r2SCAN-D4//ωB97X-D3(BJ) gives the gas-phase dissociative ionization e⁻ + ZnMe(CH2tBu) → Zn(CH2tBu)⁺ + CH3 + 2 e⁻ (remark: not checked against measurements) a thermochemical threshold at 0 K of 9.68 eV. B2GP-PLYP-D3(BJ)//ωB97X-D3(BJ) gives the gas-phase dissociation In(vinyl)3 → In(vinyl)2 + C2H3 (remark: not checked against measurements) a bond dissociation energy D_0 of 3.09 eV. PBEsol on r2SCAN+rVV10 geometries predicts that a free-standing (11-20) film of 10 cation layers cut from wurtzite (P63mc) GaN (with 3 H2O taken up on each face per 29 Å² cell) (remark: the same calculation in r2SCAN+rVV10 missed its lab check) has a surface formation energy (mean of both faces, relative to the crystal and free H2O at 0 K) of -1.09 J/m2 and a ΔE_ads per H2O vs. the bare slab (exothermic if negative) of -1.757 eV. r2SCAN-D4//ωB97X-D3(BJ) predicts that the NbO(NH2)2⁻ + NH2 channel of dissociative attachment to NbO(NH2)3 in the gas phase (remark: not checked against measurements; a structure keeps a stray imaginary mode) has a thermochemical threshold at 0 K of 3.44 eV.